Crystal  Symmetry  Case  Functional  Largest shift of a host atom [Å]
barium lanthanum iron oxide (BaLaFeO4)  I4mm  neutral missing lanthanum atom (v_La), 35-atom cell  r2SCAN  0.911
CrPO5  Cc  neutral missing oxygen atom (v_O) (site 1 of 5), 28-atom cell  r2SCAN  1.418
Mg-Pd-Ag compound Mg3Pd2Ag3  P-62m  neutral hydrogen in an interstitial position (H_i), 24-atom cell  r2SCAN  0.147
ordered Hf0.5Ti1.5C  P63/mmc  neutral nitrogen in an interstitial position (N_i), 48-atom cell  r2SCAN  0.144
PdAu  C2/m  neutral H interstitial, 36-atom cell  r2SCAN  0.072
Ca2GeP2  Cmc21  neutral P vacancy (5-fold site), 30-atom cell  r2SCAN  0.355
CsGeO6I  P312  neutral fluorine in an interstitial position (F_i), 27-atom cell  r2SCAN  0.029
Pt-Pd-Ag-Al compound PtPdAgAl  P4mm  neutral platinum-on-aluminum antisite defect (Pt_Al), 32-atom cell  r2SCAN  0.136